First-principles data

ordered AlSb$_{0.5}$As$_{0.25}$P$_{0.25}$ in P-42m
functional: SCAN
remark: doubtful: it includes the strain energy of another functional's geometry
mixing energy relative to Al$_{4}$Sb$_{3}$P and Al$_{4}$As$_{3}$P in the P-43m structure: 21.51 meV/atom

Al4SbAs2P in P-42m
functional: PBEsol+D3(BJ)
remark: doubtful: it includes the strain energy of another functional's geometry
mixing energy relative to Al$_{4}$Sb$_{3}$P and Al$_{4}$As$_{3}$P in the P-43m structure: 21.65 meV/atom